Simulation summary

Q: What does r2SCAN with HSE06 band edges give for the LaPd5/AlGaAs2(110) interface (remark: this method failed its lab check)?
A: The electron Schottky barrier is 0.99 eV and the hole Schottky barrier is 0.75 eV.

Task: estimate the r2SCAN+rVV10 with HSE06 band edges result for a tetragonal CuAl2(101)/orthorhombic Ca2Ge(100) stack (remark: this method failed a lab check: a barrier's change between two metals on one substrate).
Answer: electron Schottky barrier 0.19 eV and hole Schottky barrier 0.50 eV

Q: What does r2SCAN+rVV10 with HSE06 band edges give for a tetragonal TiAl(110)/tetragonal ZnIn2Se4(100) stack (remark: this method failed a lab check: a barrier's change between two metals on one substrate)?
A: The electron Schottky barrier is 0.29 eV and the hole Schottky barrier is 1.53 eV.

Task: estimate the r2SCAN with HSE06 band edges result for the CoSn2/InAlAs2(001) interface (remark: this method failed its lab check).
Answer: electron Schottky barrier 0.62 eV and hole Schottky barrier 0.74 eV

Q: What does r2SCAN+rVV10 with HSE06 band edges give for a trigonal Co2AlSi2(01-11)/tetragonal InGaP2(100) [zincblende (110)] stack (remark: this method failed a lab check: a barrier's change between two metals on one substrate)?
A: The electron Schottky barrier is 1.08 eV and the hole Schottky barrier is 0.70 eV.

Q: What does r2SCAN+rVV10 with HSE06 band edges give for a Ru(0001)/Sr-terminated SrSnO3(010) stack?
A: The electron Schottky barrier is 0.52 eV.

Q: What does r2SCAN+rVV10 with HSE06 band edges give for an Ag(111)/Sc2O3(110) stack?
A: The electron Schottky barrier is 2.69 eV.

Task: estimate the r2SCAN with hybrid band edges result for a-Ba0.7Ta0.3O1.45 on a 4H-SiC substrate (remark: a learned potential made the glass; this method failed a lab check: barrier for electrons).
Answer: CBM of the insulator relative to the semiconductor -0.043 eV